We ran DFT-PBE on neutral indium on the yttrium site in YInGa2O6 (R3, rhombohedral) (relative to the pure elements, supercell of 40 atoms) and found that its formation energy is 4.8 eV.

When Pd4Al3Ge (R3, rhombohedral) is calculated with MACE-MPA-0 (machine-learned potential), the volume per atom is 15 Å³/atom.